Computed values

With B3LYP-D4/C-PCM, we obtain for the first intermediate in the aqueous cleavage of the Si-O bond of Si(NH2)2(OH)-OSiH3 (a cluster model of silicon oxynitride) by HF2⁻ with NH4⁺ (3 further explicit waters, etchant at 1 mol/L, its parts already together, associative path; at this point: adduct) a silicon–oxygen separation along the bond to the leaving group of 1.675 Å, a new Si–F bond length of 1.717 Å and an angle between the newly formed bond and the leaving-group bond of 92 °.

With B3LYP-D4/C-PCM, we obtain for the intermediate in the aqueous cleavage of the Si-O bond of Si(CH2SiH3)(OH)2-OSiH3 (a cluster model of a low-k film or a silane's monolayer) by HF2⁻ (3 further explicit waters, etchant at 1 mol/L, associative path; at this point: adduct) a silicon–oxygen separation along the bond to the leaving group of 1.766 Å, a new Si–F bond length of 1.817 Å and an angle between the newly formed bond and the leaving-group bond of 176 °.

Calculations on the first transition state in the aqueous cleavage of the Si-O bond of Si(OH)F2-OSi(OH)3 (a cluster model of SiO2) by HF with HCl (3 further explicit waters, etchant at 1 mol/L, its parts already together, associative path; at this point: Si-F forms) with B3LYP-D4/C-PCM yield a silicon–oxygen separation along the bond to the leaving group of 1.606 Å, an imaginary frequency magnitude of 238 cm-1, an interatomic distance r(Si-F) for the developing bond of 2.273 Å and a bond angle between the attacking and departing groups of 83 °.

Calculations on the intermediate minimum on the reaction profile for Si–O scission by HF2⁻ in the water-solvated SiO2 model cluster Si(OH)2F-OSi(OH)3 (2 further explicit waters, etchant at 1 mol/L, associative path; at this point: adduct) with B3LYP-D4/C-PCM yield a silicon–oxygen separation along the bond to the leaving group of 1.656 Å.

Calculations on the transition state of the gas-phase silylation Ni(dmap)2 + Si2H6 → Ni(SiH3)(dmap) + SiH3OCH(CH2N(CH3)2)(CH3) (singlet path; dmap: 1-dimethylamino-2-propoxide) with ωB97X-D3(BJ) (remark: spin-contaminated) yield a Si···O separation in the nascent bond of 1.89 Å and a Mayer bond order of the developing silicon–oxygen bond of 0.55.

Calculations on the first transition state in the aqueous cleavage of the Si-O bond of Si(CH3)2(OH)-OSi(OH)3 (a cluster model of a low-k organosilicate) by H2F3⁻ (3 further explicit waters, etchant at 1 mol/L, associative path; at this point: Si-F forms and H transfer) with B3LYP-D4/C-PCM yield a silicon–oxygen separation along the bond to the leaving group of 1.778 Å, an imaginary frequency magnitude of 120 cm-1, an interatomic distance r(Si-F) for the developing bond of 2.180 Å and a bond angle between the attacking and departing groups of 171 °.

With B3LYP-D4/C-PCM, we obtain for the fourth transition state in the aqueous cleavage of the Si-O bond of Si(OH)2F-OH by water (3 further explicit waters, in pure water, associative path; at this point: Si-O breaks) a silicon–oxygen separation along the bond to the leaving group of 2.291 Å and an imaginary frequency magnitude of 135 cm-1.

Calculations on the third transition state in the aqueous cleavage of the Si-O bond of Si(OH)3-OGe(OH)3 (a cluster model of SiGe's oxide) by HF with HCl (3 further explicit waters, etchant at 1 mol/L, its parts already together, associative path; at this point: Si-O breaks) with B3LYP-D4/C-PCM yield a silicon–oxygen separation along the bond to the leaving group of 2.271 Å and an imaginary frequency magnitude of 141 cm-1.